ScTaGe (space group No. 129) / r2SCAN+rVV10 / shear modulus 52 GPa / Young's modulus 139 GPa
Ti2SnO6 (space group No. 162) / r2SCAN+rVV10 / shear modulus 121 GPa / Young's modulus 308 GPa
zinc oxide (space group No. 216) / DFT (r2SCAN) / shear modulus 41 GPa / Young's modulus 113 GPa [experiment: ZnO (P63mc): shear modulus = 45.6 GPa (ceramic, pore-free), Young's modulus = 123.5 GPa (bulk reference value, conventional grain size)]
TiAg3 (space group No. 129) / DFT (r2SCAN) / shear modulus 36 GPa / Young's modulus 97 GPa
phenakite-type lithium selenate / DFT (r2SCAN) / shear modulus 21 GPa / Young's modulus 55 GPa
Cu7Ge3 (space group No. 12) / DFT (r2SCAN) / shear modulus 35 GPa / Young's modulus 97 GPa
Sc7Pd2Te2 (space group No. 44) / DFT (r2SCAN) / shear modulus 34 GPa / Young's modulus 89 GPa
DyMg5Bi4 (space group No. 164) / DFT (r2SCAN) / shear modulus 17 GPa / Young's modulus 44 GPa